{"formula": "diamond-cubic Ge", "sg": "Fd-3m, cubic", "case": "Ta diffusing interstitially, path: the lowest for long-range travel, charge +1", "xc": "hybrid DFT (HSE06)", "remark": "the same calculation in r2SCAN missed its lab check", "migration volume (positive if pressure raises the barrier) [Å3]": 16.6, "lowest slope of migration energy vs. tensile biaxial strain in the (001) plane among hop orientations [meV/%]": -118, "strain derivative of the migration barrier for biaxial strain in the (001) plane (tensile positive), maximum over orientations [meV/%]": -87, "minimum strain derivative of the migration barrier over orientations, uniaxial stress along [110] (tensile strain positive) [meV/%]": -104, "maximum strain derivative of the migration barrier over orientations, uniaxial stress along [110] (tensile strain positive) [meV/%]": -11}
{"formula": "ordered Hf0.5Zr0.5O2", "sg": "Pc, monoclinic", "case": "Ge diffusing interstitially, an ordered alloy, path: the lowest for long-range travel along one line, charge 0", "xc": "DFT (PBEsol)", "remark": "a rival form or path lies close; not checked against measurements", "migration volume (positive if pressure raises the barrier) [Å3]": 2.6, "dE_m/dε for in-plane biaxial strain, (001) plane (ε > 0 in tension) [meV/%]": -14, "slope of the hopping barrier versus tensile strain for uniaxial loading along [100] [meV/%]": 78}
{"formula": "monoclinic HfO2", "sg": "P21/c, monoclinic", "case": "Co diffusing interstitially, path: the lowest for long-range travel within one plane, charge 0", "xc": "DFT (r2SCAN)", "remark": "a rival form or path lies close; not checked against measurements", "migration volume (positive if pressure raises the barrier) [Å3]": 8.6}